MoAs (space group I4_1md, No. 109) / r2SCAN / N(E) within ~0.4 eV of EF 0.623 states/eV per atom / Voigt–Reuss–Hill shear modulus 96.03 GPa / Young's modulus E in the Hill approximation 247.8 GPa / second-order elastic constant C11 326.9 GPa / second-order elastic constant C12 156.3 GPa / second-order elastic constant C13 139.4 GPa
Hf4ZrTiN2 (space group Cmmm), 2 + 2 superlattice / HSE06 / N(E) within ~0.4 eV of EF 0.403 states/eV per atom
AlAg (space group P-3m1, No. 164), (4,4) superlattice / PBEsol / N(E) within ~0.4 eV of EF 0.303 states/eV per atom
TaAlSi (space group Pmn2_1, No. 31), (2,2) superlattice / sX-LDA / N(E) within ~0.4 eV of EF 0.282 states/eV per atom
η-AuSn4 (space group Ccce, No. 68) / r2SCAN / N(E) within ~0.4 eV of EF 0.405 states/eV per atom
BaSrCaMg (space group P4mm, No. 99), (1,1) superlattice / HSE06 / N(E) within ~0.4 eV of EF 0.941 states/eV per atom / highest zone-center phonon frequency of the computed cell 159.2 cm-1
BaSrMgZnN (space group Pmmm, No. 47), (3,3) superlattice / PBEsol / N(E) within ~0.4 eV of EF 0.649 states/eV per atom
Cu3FeSe2S2 (space group Cmm2, No. 35), (1,1) superlattice / HSE06 / N(E) within ~0.4 eV of EF 0.334 states/eV per atom / spin polarization ratio near the Fermi energy 84.51 % / maximum local spin moment 3.469 μ_B
LaCoIn2Bi (space group P4/mmm, No. 123) / MVS / N(E) within ~0.4 eV of EF 0.711 states/eV per atom
B2 PdAl / MS2 / N(E) within ~0.4 eV of EF 0.316 states/eV per atom
LaCoInGaBi (space group Pmmm, No. 47), (1,1) superlattice / LDA / N(E) within ~0.4 eV of EF 0.583 states/eV per atom
DyCo2BC (space group I4mm, No. 107) / HSE06 / N(E) within ~0.4 eV of EF 0.244 states/eV per atom / spin polarization ratio near the Fermi energy 20.60 % / maximum local spin moment 5.088 μ_B
MoPdCoNiGe2 (space group P4mm, No. 99), (1,1) superlattice / optB88-vdW (remark: doubtful: the average over energy may be far from the value at the Fermi level itself, and can even change the other way) / N(E) within ~0.4 eV of EF 0.882 states/eV per atom
HfTiWAl2Ga (space group Cm, No. 8), (1,1) superlattice / rSCAN / N(E) within ~0.4 eV of EF 0.596 states/eV per atom
ordered Mo3Mg0.5Cd0.5 (space group P-4m2, No. 115), (2,2) superlattice / BLYP (remark: doubtful: the average over energy may be far from the value at the Fermi level itself, and can even change the other way) / N(E) within ~0.4 eV of EF 0.812 states/eV per atom
AlB2-type MgB2 (space group P6/mmm, No. 191) / PBEsol / N(E) within ~0.4 eV of EF 0.228 states/eV per atom
Ta3W3Au2 (space group R-3, No. 148), (2,2) superlattice / LDA / N(E) within ~0.4 eV of EF 0.916 states/eV per atom
Co3Ni (space group P4/mmm) / HSE06 / N(E) within ~0.4 eV of EF 0.413 states/eV per atom / spin polarization ratio near the Fermi energy -54.03 % / maximum local spin moment 1.993 μ_B
L11 PtCu (space group R-3m) / r2SCAN / N(E) within ~0.4 eV of EF 0.472 states/eV per atom
NbVMo2B4 (space group Amm2) / r²SCAN-L / N(E) within ~0.4 eV of EF 0.429 states/eV per atom
MoNi3Pd4 (space group P-4m2, No. 115) / HISS / N(E) within ~0.4 eV of EF 0.491 states/eV per atom
CaLaGa4 (space group F-43m, No. 216) / TM / N(E) within ~0.4 eV of EF 0.539 states/eV per atom
Fe4CoIr7 (space group Cmmm, No. 65) / BEEF-vdW (remark: not the ground state) / N(E) within ~0.4 eV of EF 1.220 states/eV per atom / spin polarization ratio near the Fermi energy -0.01 % / maximum local spin moment 2.219 μ_B
ordered Cr3Sn0.5Ge0.5 (space group P-3m1, No. 164), (2,2) superlattice / r2SCAN / N(E) within ~0.4 eV of EF 0.994 states/eV per atom
NiPtSi (space group P4/nmm, No. 129) / PBEsol / N(E) within ~0.4 eV of EF 0.174 states/eV per atom
SnBiTe3 (space group P2_1/m, No. 11) / HSE06 / N(E) within ~0.4 eV of EF 0.370 states/eV per atom
AuF2 (space group Immm, No. 71) / SCAN+rVV10 / N(E) within ~0.4 eV of EF 0.302 states/eV per atom
PdAu4 (space group Immm, No. 71) / r²SCAN+rVV10 / N(E) within ~0.4 eV of EF 0.329 states/eV per atom
ordered Sc2MnFeSi1.5Ge0.5 (space group Pm, No. 6), (2,2) superlattice / HSE06 / N(E) within ~0.4 eV of EF 0.325 states/eV per atom / spin polarization ratio near the Fermi energy -38.60 % / maximum local spin moment 3.943 μ_B
Nb2PN (space group P6_3/mmc, No. 194) / rSCAN / N(E) within ~0.4 eV of EF 0.527 states/eV per atom
NbVFe (space group P4/mmm, No. 123), (1,1) superlattice / LDA / N(E) within ~0.4 eV of EF 1.075 states/eV per atom / spin polarization ratio near the Fermi energy 17.10 % / Voigt–Reuss–Hill shear modulus 54.69 GPa / Young's modulus E in the Hill approximation 151.9 GPa / maximum local spin moment 0.775 μ_B / magnetocrystalline anisotropy energy (positive for an easy axis) -0.001 meV/atom
RuWO4 (space group Cmmm, No. 65), (1,1) superlattice / WC / N(E) within ~0.4 eV of EF 0.497 states/eV per atom / Voigt–Reuss–Hill shear modulus 108.3 GPa / Young's modulus E in the Hill approximation 288.1 GPa / highest zone-center phonon frequency of the computed cell 772.9 cm-1 / Voigt-Reuss-Hill Poisson ratio ν_VRH 0.330 / longitudinal sound speed in the polycrystalline material 6.914 km/s